DFT results

compound & symmetry & theory & bulk modulus B$_{0}$ [GPa] \\
\hline
AlGa$_{2}$In$_{2}$As$_{5}$ & R3m, #160 & PET-OMAD-S (machine-learned potential) & 59 \\